{"compound": "Bi4S4BrCl3", "space_group": "Pm", "method": "LAK", "remark": "doubtful: it includes the strain energy of another functional's geometry", "E_mix (ref. BiSBr and BiSCl, both Pnma) [meV per atom]": 2.266}